| crystal | case | method | remark | highest harmonic wavenumber of H [cm-1] | Bader charge of H [e] |
|---|---|---|---|---|---|
| an O vacancy holding one H in amorphous In-Mg oxide (In:Mg = 5:1) | charge +1, with H bonded to In at 1.79 Å, In at 2.29 Å, In at 2.33 Å, Mg at 2.34 Å, and 2.44 Å from the nearest O | r²SCAN | a learned potential made the glass; this method's wavenumbers just missed their lab check | 1643 | -0.50 |